{"compound": "interstitial carbon close to the interface of SiO₂ with the (112̄0) face of 4H-SiC", "system": "0.7 Å past interface 2 into the amorphous SiO₂, for q = +2 bound to 1 C + 1 O, for q = -2 bound to 1 O + 2 Si", "method": "HSE06", "remark": "one site in one model; includes a wider rearrangement of the stack; this method missed its lab check; includes rebonding", "vertical level above valence band of 4H-SiC (charge -1 to 0) [eV]": 1.91, "relaxation energy after the vertical transition (charge -1 to 0) [eV]": 1.20, "mass-weighted displacement ΔQ between the charge states (0/-1) [amu^½ Å]": 6.4}